| formula | symmetry | system | theory | work function [eV] |
|---|---|---|---|---|
| ordered W0.5Mo2.5Al | #115 | (100) facet, terminated by Mo2Al over Mo | r2SCAN | 4.64 |